optB86b-vdW on r2SCAN geometries gives Ag diffusion by exchange with a vacancy in cubic NbC (space group Fm-3m) (on the Nb sublattice, in a pair with one Nb vacancy) (remark: not checked against measurements; the host rearranges differently round the pair and the lone vacancy) a binding energy of the solute–vacancy pair (positive values mean binding) of 0.24 eV.
RPBE on r2SCAN geometries predicts that Os diffusion by exchange with a vacancy in cubic HfC (space group Fm-3m) (on the C sublattice, in a pair with one C vacancy) (remark: not checked against measurements) has a binding energy of the solute–vacancy pair (positive values mean binding) of 0.58 eV.